First-principles data

amorphous SiO2 surface bearing 4.1 OH groups per nm², reaction [C2F3O2]* + Ru(tmm)(CO)3 → [C2F3O2]Ru(tmm)(CO)2* + CO (Ru(tmm)(CO)3 = tricarbonyl(trimethylenemethane)ruthenium) at a full inhibitor layer of CF3COOH (bound by CF3COOH + OH* → C2O2F3* + H2O; 3.4 per nm²), cell footprint 1.45 nm² by r2SCAN+rVV10 (remark: an unconfirmed saddle; one patch of a glass that a learned potential made; the slab has a lower form) => partial charge of the reacting O atom at the transition state from Bader analysis -1.19 e, partial charge of the reacting Ru atom at the transition state from Bader analysis 0.88 e, partial charge of the reacting C atom at the transition state from Bader analysis 1.15 e
clean amorphous Al2O3, reaction MoO2Cl2 → MoO2Cl* + Cl* at a full inhibitor layer of (dimethylamino)trimethylsilane (bound by SiMe3(NMe2) → SiC4H12N* + CH3*; 0.9 per nm²), cell footprint 1.11 nm² by r2SCAN+rVV10 (remark: one patch of a glass that a learned potential made) => partial charge of the reacting O atom at the transition state from Bader analysis -1.48 e, partial charge of the reacting Al atom at the transition state from Bader analysis 2.57 e, partial charge of the reacting Mo atom at the transition state from Bader analysis 2.68 e, partial charge of the reacting Cl atom at the transition state from Bader analysis -0.81 e